bulk LaCl3 (space group P63/m), etch reaction LaCl3(s) + 2 H2(g) → LaH2Cl(g) + 2 HCl(g) by RPBE//r²SCAN+rVV10 (remark: only r2SCAN+rVV10 has a lab check's verdict) -> overall reaction energy per atom removed 6.17 eV
β-ZrF4(100), reaction Zr* + 4 F* + 2 CH3CN(g) → Zr vacancy + ZrF4(CH3CN)2(g) at a top Zr atom (originally bonded to 6 F), 1.54 nm² cell by HSE06-D3(BJ)//r²SCAN+rVV10 (remark: not checked against measurements) -> overall reaction energy per atom removed 1.91 eV
solid GaF<sub>3</sub> (space group R-3c), etch reaction GaF3(s) + NH3(g) → GaF2(NH2)(g) + HF(g) by r²SCAN+rVV10 -> overall reaction energy per atom removed 3.19 eV
fluorine-terminated m-ZrO<sub>2</sub>(-111) with a F surface density of 18.0 nm⁻², reaction Zr* + 4 F* + 2 CF3COOH(g) → Zr vacancy + ZrF2(CF3COO)2(g) + 2 HF(g) at a top Zr atom (originally bonded to 6 F; already out on the surface, 6.4 Å from its lattice site), for a reconstructed variant of the surface, lateral cell area 1.33 nm² by r²SCAN+rVV10 (remark: this method missed its lab check on which materials etch; the surface has many rebuilt forms, and lower ones may exist; the surface is metastable, as it has a lower form) -> overall reaction energy per atom removed 2.97 eV
solid ScF<sub>3</sub> (space group Pm-3m), etch reaction ScF3(s) + 2 Htfac(g) → ScF(tfac)2(g) + 2 HF(g) (tfac = trifluoroacetylacetonate) by ωB97M-V//r²SCAN+rVV10 (remark: only r2SCAN+rVV10 has a lab check's verdict) -> overall reaction energy per atom removed 2.44 eV
α-AlF3(01-12) at its sixfold site, reaction Al* + 3 F* + 2 H(Me2amd)(g) → Al vacancy + AlF(Me2amd)2(g) + 2 HF(g) (Me2amd = N,N'-dimethylacetamidinate) at a top Al atom (originally bonded to 6 F), 1.92 nm² cell by RPBE//r²SCAN+rVV10 (remark: r2SCAN+rVV10 missed its lab check on which materials etch) -> overall reaction energy per atom removed 3.85 eV
bulk MnCl2 (space group R-3m), etch reaction MnCl2(s) + CH3CN(g) → MnCl2(CH3CN)(g) by rev-vdW-DF2//r²SCAN+rVV10 (remark: only r2SCAN+rVV10 has a lab check's verdict) -> overall reaction energy per atom removed 1.10 eV